Computed values

DD-r2SCANH with spin-orbit coupling predicts that Li5GeN3 (C2/m) has a theoretical energy gap of 4.74 eV.
HSE06 hybrid DFT gives ErAgTe2 (P3m1, no. 156) (remark: 4f levels left out) a theoretical energy gap of 1.73 eV.
HSE06 hybrid DFT predicts that Ra2MgTeO6 (R-3m, no. 166) has a theoretical energy gap of 4.50 eV.
r2SCAN meta-GGA gives LiMn3C (Pm-3m, no. 221) a theoretical energy gap of 0.00 eV.